{"formula": "monoclinic Ba6Ga4La2O15", "sg": "Cc", "xc": "r²SCAN", "distance to the convex hull [meV/atom]": 0.0, "cohesive energy per atom [eV/atom]": 5.57, "crystal density [g/cm³]": 6.23}